Calculated properties

PET-MAD-S 1.6 (machine-learned potential) run on hafnium tin oxide HfSnO₄ in Cmmm, at a pressure of 3 GPa finished: atomic volume = 12.2 Å³/atom
DFT (PBEsol) run on tin magnesium sulfide Sn₄MgS₅ in R-3m, at the lattice parameters of Pb₄MgS₅ finished: DOS near E_F (about ±0.2 eV) = 0.030 states/eV per atom
DFT-LDA run on lithium calcium nitride LiCaN in P4₂/mmc finished: atomic volume = 14.7 Å³/atom
DFT (PBEsol) run on indium nickel selenide InNiSe₂ in P-6m2 finished: maximum zone-centre phonon frequency ω_max of the modelled cell = 208.4 cm^-1
r2SCAN meta-GGA run on Mg2Si in Fm-3m, -2.4% uniaxial strain along [001] finished: E_strain = 4.757 meV atom⁻¹, axial stress under uniaxial loading (tensile positive) = -3.023 GPa
r2SCAN+rVV10 run on Co2CrS4 in P-42m (remark: doubtful) finished: DOS near E_F (about ±0.2 eV) = 0.557 states/eV per atom, DOS spin polarization near E_F = -21.73 %, largest local magnetic moment (spin contribution) = 1.815 μB
r2SCAN meta-GGA run on Bi2Ti4O11 in C2/m, +2% biaxial strain in the (001) plane (remark: without LO-TO splitting) finished: maximum zone-center phonon frequency (no LO-TO splitting) = 888 cm^-1
PET-OMat-S (machine-learned potential) run on LaSc2In2N5 in Imm2 finished: E_f = -0.88 eV per atom
r2SCAN meta-GGA run on magnesium cadmium zinc oxide MgCdZnO₃ in P-3m1 finished: atomic volume = 10.7 Å³/atom
r2SCAN+D3(BJ) run on TaPt2S3Se3 in P3m1, -2.4% uniaxial strain along [1-100], other dimensions held finished: lowest zone-center optical phonon frequency (negative if imaginary) = 22.24 cm^-1
DFT-LDA run on CaGeSeO₆ in P312 finished: compression modulus = 130 GPa
HSE12s run on strontium aluminum oxide Sr₂AlO₄ in I4/mmm (remark: doubtful: the average over energy may be far from the value at the Fermi level itself, and can even change the other way) finished: DOS near E_F (about ±0.2 eV) = 0.695 states/eV per atom